Computed values

Q: What does SevenNet-l3i5 (machine-learned potential) give for Ca$_4$ZnO$_5$ (#166)?
A: The ΔE$_f$ is -2.60 eV per atom.

Q: What does LDA give for Nb$_2$C (#164)?
A: The ΔE$_f$ is -0.56 eV per atom.
Measurements on Nb2C (α, orthorhombic) find a formation enthalpy of -191.5 kJ/mol.

Task: estimate the PBE result for InGaO$_3$ (#62).
Answer: ΔE$_f$ -1.64 eV per atom

Task: estimate the LDA result for a 2D sheet of SnS.
Answer: ΔE$_f$ -0.39 eV per atom

Q: What does rev-vdW-DF2 give for W$_3$GeSi$_5$ (#8)?
A: The ΔE$_f$ is -0.24 eV per atom.

Task: estimate the LDA result for a 2D sheet of Hf$_2$Sn$_2$S$_3$Se$_5$ (remark: doubtful: it includes the strain energy of another functional's geometry).
Answer: ΔE$_f$ -0.92 eV per atom

Task: estimate the PBE result for Sn4Pb4CuAu (C2).
Answer: ΔE$_f$ 0.00 eV per atom

Task: estimate the PBE result for KScTi$_2$O$_6$ (#121) (remark: doubtful: it includes the strain energy of another functional's geometry).
Answer: ΔE$_f$ -2.83 eV per atom

Q: What does r2SCAN+rVV10 give for HfTa2MoC4 (R3m) (remark: doubtful: it includes the strain energy of another functional's geometry)?
A: The ΔE$_f$ is -0.67 eV per atom.

Task: estimate the optB88-vdW result for Si$_4$Ge$_3$Sn (#156).
Answer: ΔE$_f$ 0.10 eV per atom

Q: What does LDA give for WPI (P-6m2) (remark: doubtful: it includes the strain energy of another functional's geometry)?
A: The ΔE$_f$ is 0.13 eV per atom.

Task: estimate the PBEsol result for Ni$_3$Au$_3$Sn$_2$ (#6).
Answer: ΔE$_f$ -0.08 eV per atom

Task: estimate the SevenNet-0 (machine-learned potential) result for La$_4$InSnGe$_4$ (#83).
Answer: ΔE$_f$ -0.83 eV per atom

Q: What does LDA give for Hf$_2$TiNb$_3$N$_6$ (#156)?
A: The ΔE$_f$ is -1.82 eV per atom.

Task: estimate the PBEsol+D3(BJ) result for Ga$_4$Te$_2$SeS (#156).
Answer: ΔE$_f$ -0.40 eV per atom

Task: estimate the LDA result for W3TaSe4Te4 (Pmm2) (remark: doubtful: it includes the strain energy of another functional's geometry).
Answer: ΔE$_f$ -0.39 eV per atom

Q: What does PBEsol give for HfRuP (#189)?
A: The ΔE$_f$ is -1.15 eV per atom.

Task: estimate the PBE result for delta-NbN (remark: doubtful: it includes the strain energy of another functional's geometry).
Answer: ΔE$_f$ -0.97 eV per atom
As measured, NbN (phase not stated) has a formation enthalpy of -236.4 kJ/mol (298.15 K).

Task: estimate the rVV10 result for ZrSnSe$_4$ (#164).
Answer: ΔE$_f$ -0.80 eV per atom

Q: What does PET-OMat-S (machine-learned potential) give for Ru$_3$Ga$_2$Sb$_2$ (#12)?
A: The ΔE$_f$ is -0.08 eV per atom.

Task: estimate the SCAN result for HfGeSiO$_6$ (#3).
Answer: ΔE$_f$ -2.77 eV per atom

Q: What does PBEsol give for CsMn$_2$P$_2$ (#139) (spins ferromagnetic)?
A: The ΔE$_f$ is -0.52 eV per atom.

Q: What does PBE+U give for CoBi$_2$TiO$_6$ (#15)?
A: The ΔE$_f$ is -2.11 eV per atom.

Q: What does SevenNet-l3i5 (machine-learned potential) give for Li$_5$ClBr$_4$ (#139)?
A: The ΔE$_f$ is -1.66 eV per atom.